First-principles data

Within DFT (r2SCAN), Ba,Nb-codoped polar orthorhombic HfO2 (Pca2₁) with 6.25% Ba and 12.5% Nb on the cation sites (fully relaxed Hf26Nb4Ba2O64 supercell, one special quasi-random structure) (remark: not checked against measurements) is found to have a mean optical dielectric constant of 4.94.